First-principles data

Task: estimate the r²SCAN+rVV10 result for an N atom (in C6H12NSi2; bonded to 2 Si, and to 3 Ti of the surface) of reacted SiMe3(NHSiMe3) (split into C6H12NSi2 (on Ti) and 7 × H (on Ti)) on clean Ti(0001) (coverage 0.84 per nm²) (remark: other products may be lower).
Answer: length of the shortest nitrogen–silicon bond 1.78 Å, longest N–Si bond 1.79 Å, shortest adsorbate–surface N–Ti distance 2.13 Å, maximum N–Ti bond distance to the substrate 2.27 Å and vertical distance above the highest heavy atom of the adsorbate-free surface 1.7 Å